Computed values

[ωB97M-V//r2SCAN+rVV10 with a CCSD(T) cluster correction] α-cristobalite SiO2(101) with 4.9 single silanols per nm², reaction O-Si(nPr)(OMe)2* + H2O + H2O → O-Si(nPr)(OH)(OMe)* + MeOH + H2O (co-reactant's ligand exchange; following O-H* + Si(nPr)(OMe)3 → O-Si(nPr)(OMe)2* + MeOH; the grafted Si is bonded to one O of the surface), 1.63 nm² cell (remark: r2SCAN+rVV10 missed its lab check on barriers): activation barrier (largest rise from a minimum to a saddle) = 1.42 eV, transition-state energy (relative to the separated reactants) = 0.31 eV, reverse barrier (largest rise from a minimum to a saddle) = 1.21 eV